AM05 run on Rh-Pd compound RhPd5 [P4/mmm, tetragonal], (101) surface plane, 10.6 Å film (remark: doubtful) finished: DOS near E_F (about ±0.2 eV) = 2.160 states/eV per atom
MGGAC run on La-Pd-Cd compound LaPdCd [P-62m, hexagonal], (10-10) surface plane, 19.8 Å film finished: DOS near E_F (about ±0.2 eV) = 0.752 states/eV per atom
optB86b-vdW run on Pt-Pd compound PtPd5 [C2/m, monoclinic], (010) surface plane, 12.4 Å film finished: DOS near E_F (about ±0.2 eV) = 2.234 states/eV per atom
HSE run on copper silicide (Cu3Si2) [R-3m, rhombohedral] finished: DOS near E_F (about ±0.2 eV) = 0.221 states/eV per atom
HSE run on Co-Pt-Ni compound Co2Pt3Ni4 [C2/m, monoclinic] finished: DOS near E_F (about ±0.2 eV) = 0.317 states/eV per atom, spin polarization P close to the Fermi level = -38.07 %, maximum atom-resolved spin moment = 2.358 μ_B
r²SCAN run on TiV3 [Cmcm], (001) surface, 8.4 Å film finished: DOS near E_F (about ±0.2 eV) = 1.403 states/eV per atom
MS1 run on Ba-Mg-Ga compound BaMg3Ga2 [C2/m, monoclinic], (100) surface plane, 7.7 Å film finished: DOS near E_F (about ±0.2 eV) = 0.567 states/eV per atom
GGA-PBEsol run on Pd2CuAl [I4/mmm], (100) surface, 8.0 Å film (remark: doubtful) finished: DOS near E_F (about ±0.2 eV) = 0.396 states/eV per atom
r²SCAN run on YNi2Cu4, (101) film, about 8 Å thick (on the ordered crystal's own axes), with Pd for the outermost Cu (remark: doubtful) finished: DOS near E_F (about ±0.2 eV) = 0.774 states/eV per atom
OFR2 run on Pd-Cu compound Pd8Cu [I4/mmm, tetragonal] finished: DOS near E_F (about ±0.2 eV) = 1.637 states/eV per atom
GGA-PBEsol run on palladium tin phosphide (Pd7SnP2) [Fmmm, orthorhombic], (110) surface plane, 7.9 Å film finished: DOS near E_F (about ±0.2 eV) = 0.412 states/eV per atom
HSE12 run on La5AgIn4 [P4/mmm] finished: DOS near E_F (about ±0.2 eV) = 0.495 states/eV per atom